rVV10 predicts that Zr5SSe9 (P3m1) (-2% biaxial strain in the (0001) plane) has a strain energy of 8.562 meV/atom and an avg. in-plane stress (+ = tension) of -2.753 GPa.
HSE06 predicts that Ti3VCrN5 (R3m) (+2% biaxial strain in the (0001) plane, other dimensions held) (remark: doubtful) has a strain energy of 15.75 meV/atom and an avg. in-plane stress (+ = tension) of 13.13 GPa.
PET-MAD-S 1.6 (machine-learned potential) gives pyrite-type GeN2 (Pa-3) (-3% uniaxial strain along [111]) a strain energy of 12.95 meV/atom and an applied uniaxial stress (σ > 0 for tension) of -16.15 GPa.
PET-OMat-S (machine-learned potential) gives intermetallic TaMo2W3Al2 (C2) ((001) in-plane biaxial strain of -1.5%) a strain energy of 10.76 meV/atom and an avg. in-plane stress (+ = tension) of -7.556 GPa.
PET-MAD-S 1.6 (machine-learned potential) predicts that B2 IrAl (uniaxial strain ε = +2% along [110]) has a strain energy of 5.119 meV/atom and an applied uniaxial stress (σ > 0 for tension) of 5.980 GPa.
PET-OMat-S (machine-learned potential) gives chalcopyrite silver thiogallate (I-42d) ((110) in-plane biaxial strain of -0.8%) a strain energy of 0.822 meV/atom and an avg. in-plane stress (+ = tension) of -0.752 GPa.
PET-OMat-S (machine-learned potential) predicts that bismuth-I (uniaxial strain ε = -0.75% along [11-20]) has a strain energy of 0.252 meV/atom and an applied uniaxial stress (σ > 0 for tension) of -0.309 GPa.
PET-OMAD-S (machine-learned potential) gives intermetallic InBi2 (P6/mmm) (uniaxially strained by +1.6% along [1-100], zero transverse strain) a strain energy of 1.363 meV/atom and an applied uniaxial stress (σ > 0 for tension) of 0.905 GPa.
SevenNet-0 (machine-learned potential) predicts that intermetallic FePd7 (Fm-3m) ((110) in-plane biaxial strain of +2.25%) has a strain energy of 10.93 meV/atom and an avg. in-plane stress (+ = tension) of 5.022 GPa.
PBEsol gives CuAl2-type AgIn2 (uniaxial strain ε = +1% along [110]) (remark: doubtful: the k-mesh, or the interpolation on it, may be too coarse) a strain energy of 0.010 meV/atom and an applied uniaxial stress (σ > 0 for tension) of 0.132 GPa.
PET-OMat-S (machine-learned potential) gives intermetallic Ti2CuAl3 (P6_3/mmc) (+1.2% shear deformation between [11-20] and [0001]) a strain energy of 0.533 meV/atom and a shear stress τ of 0.933 GPa.
PET-OMat-S (machine-learned potential) predicts that TaAg8 (I4/mmm) (+1.6% biaxial strain in the (001) plane, other dimensions held) has a strain energy of 5.342 meV/atom and an avg. in-plane stress (+ = tension) of 2.866 GPa.
LDA predicts that LaMnGe (lanthanum manganese germanide) (P4/nmm) (uniaxial strain ε = +2% along [001]) has a strain energy of 0.932 meV/atom and an applied uniaxial stress (σ > 0 for tension) of 0.641 GPa.
r2SCAN gives Ag5Te2Se (C2/c) ((001) in-plane biaxial strain of +1.2%) a strain energy of 1.267 meV/atom and an avg. in-plane stress (+ = tension) of 0.656 GPa.
r2SCAN gives CsMg4SbAs2 (P4/mmm) ((100) plane strained biaxially by +2%, remaining dimensions unchanged) a strain energy of 4.551 meV/atom and an avg. in-plane stress (+ = tension) of 1.236 GPa.
r2SCAN predicts that B7As3Sb4 (R3) ((0001) in-plane biaxial strain of -2.4%) (remark: doubtful: two programs disagree under PBEsol) has a strain energy of 19.28 meV/atom.